bare Mo(110), full inhibitor layer of trimethylamine (bound by NMe3 → C3H8N* + ½ H2), 1.54 nm² cell, 3.3 molecules per nm² by RPBE//r2SCAN+rVV10 (remark: r2SCAN+rVV10 missed its lab check on layers' densities and losses; its electronic state is in doubt) → mean reaction energy per molecule 0.35 eV, reaction energy of putting back the most weakly held molecule 0.94 eV